| Compound | Symmetry | System | Functional | Remark | Result |
|---|---|---|---|---|---|
| Ti2V2CN | C2/m | (100)-oriented surface, 3.4 Å film | r2SCAN | doubtful: the cells may be in different spin or electronic states, so their differences needn't come from the stated change | electronic DOS in a window of about ±0.2 eV centered on the Fermi energy 1.031 states/eV per atom |
| KFe2As2 | I4/mmm | - | PBEsol | - | electronic DOS in a window of about ±0.2 eV centered on the Fermi energy 0.867 states/eV per atom; spin polarization around the Fermi energy -66.77 %; largest atomic spin magnetic moment 0.977 μB |
| Ti2OS2 | P-6m2 | (11-20)-oriented surface, 6.7 Å film | PBEsol | - | electronic DOS in a window of about ±0.2 eV centered on the Fermi energy 0.620 states/eV per atom |
| TiFe | - | (110) film, about 12 Å thick, with Cr for the outermost Fe | WC | - | electronic DOS in a window of about ±0.2 eV centered on the Fermi energy 0.805 states/eV per atom |
| MnCoNi2 | Pmmm | - | PBEsol | not the ground state; doubtful | electronic DOS in a window of about ±0.2 eV centered on the Fermi energy 1.956 states/eV per atom |
| HfTa2C3 | I4/mmm | (001)-oriented surface, 6.7 Å film | PBEsol | doubtful | electronic DOS in a window of about ±0.2 eV centered on the Fermi energy 0.233 states/eV per atom |
| Nb4V2C3 | C2/m | (110)-oriented surface, 9.0 Å film | PBE | - | electronic DOS in a window of about ±0.2 eV centered on the Fermi energy 0.724 states/eV per atom |
| Ni3Cd2Sn2 | C2/m | (001)-oriented surface, 9.8 Å film | PBEsol | - | electronic DOS in a window of about ±0.2 eV centered on the Fermi energy 0.711 states/eV per atom |
| hcp Cu | - | (0001)-oriented surface, 10.3 Å film | PBE+D3 | - | electronic DOS in a window of about ±0.2 eV centered on the Fermi energy 0.291 states/eV per atom |
| Rh3Ni2 | C2/m | - | PBE | - | electronic DOS in a window of about ±0.2 eV centered on the Fermi energy 1.763 states/eV per atom; spin polarization around the Fermi energy -9.51 %; largest atomic spin magnetic moment 0.436 μB |
| AuGa | - | (001) film, about 9 Å thick, with In for the outermost Ga | r2SCAN | doubtful | electronic DOS in a window of about ±0.2 eV centered on the Fermi energy 0.366 states/eV per atom |
| LiPd | P-6m2 | (11-20)-oriented surface, 5.5 Å film | LDA (VWN) | doubtful | electronic DOS in a window of about ±0.2 eV centered on the Fermi energy 0.388 states/eV per atom |
| BiAs | C2/m | (100)-oriented surface, 14.4 Å film | PBE | - | electronic DOS in a window of about ±0.2 eV centered on the Fermi energy 0.158 states/eV per atom |
| BaPb3 | R-3m | (0001)-oriented surface, 22.6 Å film | r2SCAN | - | electronic DOS in a window of about ±0.2 eV centered on the Fermi energy 0.440 states/eV per atom |
| ordered W0.5Mo0.5 | - | slab model of the (001) surface, about 13 Å thick ({110} on the underlying cubic axes), with Re for the outermost Mo | WC | doubtful: the average over energy may be far from the value at the Fermi level itself, and can even change the other way | electronic DOS in a window of about ±0.2 eV centered on the Fermi energy 0.713 states/eV per atom |
| WAlBi | I4mm | (100)-oriented surface, 3.5 Å film | PBE | - | electronic DOS in a window of about ±0.2 eV centered on the Fermi energy 1.258 states/eV per atom |
| CoPtAl2 | P4/mmm | (110)-oriented surface, 8.5 Å film | PBE | - | electronic DOS in a window of about ±0.2 eV centered on the Fermi energy 0.462 states/eV per atom; spin polarization around the Fermi energy -4.38 %; largest atomic spin magnetic moment 0.380 μB |
| β-Co | - | (001)-oriented surface, 19.3 Å film | vdW-DF-cx | - | electronic DOS in a window of about ±0.2 eV centered on the Fermi energy 1.160 states/eV per atom; spin polarization around the Fermi energy -72.12 %; largest atomic spin magnetic moment 1.807 μB |
| ordered Hf0.5Zr0.5As2 | Pmn21 | (100)-oriented surface, 7.3 Å film | vdW-DF-C09 | doubtful | electronic DOS in a window of about ±0.2 eV centered on the Fermi energy 0.213 states/eV per atom |
| CuSn4 | Ccce | (110)-oriented surface, 5.7 Å film | PBE | - | electronic DOS in a window of about ±0.2 eV centered on the Fermi energy 0.408 states/eV per atom |
| WMoC | P3m1 | (11-20)-oriented surface, 6.1 Å film | PBEsol | - | electronic DOS in a window of about ±0.2 eV centered on the Fermi energy 0.828 states/eV per atom |
| LiSc2Pt | Fm-3m | - | PBEsol | - | electronic DOS in a window of about ±0.2 eV centered on the Fermi energy 0.739 states/eV per atom; average Fermi velocity 2.280 10⁵ m/s |
| MoGeSi | Pmn21 | (100)-oriented surface, 5.1 Å film | LDA | - | electronic DOS in a window of about ±0.2 eV centered on the Fermi energy 0.641 states/eV per atom |
| WMo2CrN4 | P-3m1 | (11-20)-oriented surface, 7.0 Å film | PBE | doubtful | electronic DOS in a window of about ±0.2 eV centered on the Fermi energy 0.654 states/eV per atom |